Simulation summary

Calculations on the (11-20) facet of HfSiC₂ [R3m, rhombohedral] (film 9.8 angstroms in thickness) with HSE06@PBE yield a theoretical minimum direct band gap of 1.739 eV. Calculations on the (110) facet of thortveitite-type Mg₂As₂O₇ [C2/m, monoclinic] (film 5.2 angstroms in thickness) with DFT-PBE (remark: doubtful: the cells may differ in a second way, such as a distortion that only some of them made, so their differences needn't come from the stated change) yield a theoretical minimum direct band gap of 3.136 eV. Calculations on the (110) surface of AgPS3 [C2/m] (5.7 Å film) with HSE06@PBE yield a theoretical minimum direct band gap of 2.803 eV. Calculations on SnSiO₄ [P-42₁m, tetragonal] with DFT-PBEsol yield a theoretical minimum direct band gap of 1.817 eV.